| Compound | Space group | Case | Theory | Remark | Result |
|---|---|---|---|---|---|
| HfSSe | P2$_{1}$/m | - | HSEsol | - | strong optical absorption onset E$_{onset}$ at 10 μm⁻¹ 2.288 eV; optical reflectivity at a wavelength of 589 nm 33.39 %; n at 589 nm 3.732; absorption index k at 589 nm 0.138; n at 193 nm 2.508; absorption index k at 193 nm 1.750 |
| InAl$_{2}$P$_{2}$Sb | I-4m2 | - | PBEsol | - | hole conductivity effective mass (directional harmonic mean) 0.207 m_e; G$_{VRH}$ 34.75 GPa; E$_{VRH}$ 88.92 GPa; elastic stiffness c11 121.7 GPa; elastic stiffness c12 28.95 GPa |
| Cu$_{2}$ZrS$_{3}$ | C2/m | - | SevenNet-l3i5 (machine-learned potential) | - | G$_{VRH}$ 19.20 GPa; E$_{VRH}$ 50.85 GPa; Poisson's ratio ν$_{H}$ in the Hill approximation 0.325; longitudinal wave speed c$_{L}$ in a polycrystal 4.001 km/s; transverse wave speed c$_{T}$ in a polycrystalline solid 2.040 km/s; Θ$_{D}$ (elastic) 255.6 K |
| Hf$_{2}$Pt$_{2}$InBi | I-42d | neutral $\mathrm{Bi_{Pt}}$, pure-element reservoirs, 24-atom supercell | r2SCAN | - | formation enthalpy 6.43 eV |
| ZnBi$_{2}$F$_{8}$ | C2/m | - | PET-MAD-S 1.6 (machine-learned potential) | - | G$_{VRH}$ 28.09 GPa; E$_{VRH}$ 74.69 GPa; Poisson's ratio ν$_{H}$ in the Hill approximation 0.330; longitudinal wave speed c$_{L}$ in a polycrystal 4.071 km/s; transverse wave speed c$_{T}$ in a polycrystalline solid 2.052 km/s; Θ$_{D}$ (elastic) 281.7 K |
| Ga$_{7}$P$_{2}$As$_{2}$Sb$_{3}$ | Cm | neutral $\mathrm{Ga_{Sb}}$ (site 2 of 3), 28-site supercell | HSE06 | - | calculated energy gap between occupied and unoccupied states 0.000 eV |
| W4S3Te5 | Cm | - | optPBE-vdW | doubtful: it includes the strain energy of another functional's geometry | E$_{form}$ -0.33 eV/atom |
| (10-10) WTiC$_{2}$ surface | P31m | t$_{film}$ = 14.8 Å | r2SCAN | - | work function Φ 5.04 eV |
| (100) Hf$_{2}$TaSi$_{2}$ surface | P4/mbm | t$_{film}$ = 6.8 Å | rMS-RPBEl | doubtful: it includes the strain energy of another functional's geometry | surface energy σ 2.67 J m⁻² |
| AgSnBi | I4mm | - | PBEsol | - | K$_{0}$ 63 GPa |
| (010) In$_{3}$PSb$_{2}$ surface | Cm | t$_{film}$ = 20.1 Å | PBEsol | - | ionization energy 4.55 eV |
| Nb$_{3}$VO$_{10}$ | Pm | - | PET-OMAD-S+D3(BJ) (machine-learned potential) | - | highest zone-center phonon frequency of the computed cell 984.2 cm⁻¹ |
| Zn$_{2}$ZrTiSn$_{2}$O$_{10}$ | Cm | - | SevenNet-0 (machine-learned potential) | - | volume 13.3 Å^3/atom |
| LaY$_{3}$O$_{6}$ | Cm | - | PBEsol | - | hole conductivity effective mass (directional harmonic mean) 1.053 m_e; G$_{VRH}$ 44.12 GPa; E$_{VRH}$ 119.7 GPa; enthalpy of mixing ΔH$_{mix}$ from the P-3m1 end members La$_{2}$O$_{3}$ and Y$_{2}$O$_{3}$ 16.60 meV/atom; Poisson's ratio ν$_{H}$ in the Hill approximation 0.356; longitudinal wave speed c$_{L}$ in a polycrystal 5.753 km/s |
| Pd$_{5}$Ag$_{2}$Bi | C2/m | - | LDA | - | density of states within about 0.4 eV of the Fermi energy 0.459 states/eV per atom |
| (11-20) SrMgAu$_{2}$Ge$_{2}$ surface | P-3m1 | t$_{film}$ = 4.4 Å | HSE06 | - | calculated electronic band gap 0.00 eV |